First-principles data

Q: What does HSE06 ΔSCF on r2SCAN geometries give for a Mg-on-B substitution paired with a missing N atom in c-BN (charge -2, atom: N with 3 B at 1.49 to 1.51 Å and 1 Mg at 1.90 Å, 1.9 Å from the defect) (remark: such values missed their lab check; the ground state's spin is unsure)?
A: The ΔEB(N 1s) relative to the perfect crystal is -2.75 eV.

Task: estimate the PBEsol ΔSCF on r2SCAN+rVV10 geometries result for an N atom (bonded to 2 H and C, and to Ru of the surface) of intact adsorbed (3-aminopropyl)triethoxysilane on 0.25 ML O(hcp)/Ru(0001)-(2×2) (adsorbate coverage of 0.57 per nm²) (remark: not checked against measurements).
Answer: core-level N 1s binding-energy shift (relative to N bonded to 2 H and C in gaseous APTES, after adding the adsorbate-free surface's work function) 0.40 eV

Q: What does r2SCAN ΔSCF on HSE06 geometries give for an N atom (bonded to 4 Ga at 1.88 to 1.99 Å; 2.7 Å from the defect's centre; 4.3 Å into the GaN from the interface at the Ga face (0001) of GaN) at interstitial H (charge +1; 2.4 Å into the GaN from the interface at the Ga face (0001) of GaN) in a stack of Al0.25Ga0.75N grown pseudomorphically on GaN(0001) (remark: atoms' shifts narrowly missed their lab check; one small model of the interface; the alloy is an ordered stand-in)?
A: The N 1s CLS vs. the mean BE in the defect-free GaN interior is 0.58 eV.

Task: estimate the r2SCAN ΔSCF on r2SCAN+rVV10 geometries result for an N atom (bonded to 2 C and Al; one of 3 alike) of intact adsorbed Al(NMe2)3 on Ir(111), with a quarter layer of O in fcc hollows (2×2) (coverage 0.98 per nm²) (remark: not checked against measurements).
Answer: core-level N 1s binding-energy shift (relative to N bonded to 2 C and Al in gaseous Al(NMe2)3, after adding the adsorbate-free surface's work function) -0.03 eV, initial-state part of the N 1s shift (relative to N bonded to 2 C and Al in gaseous Al(NMe2)3, after adding the adsorbate-free surface's work function) 2.45 eV and final-state (screening) part of the N 1s shift (relative to N bonded to 2 C and Al in gaseous Al(NMe2)3, after adding the adsorbate-free surface's work function) -2.48 eV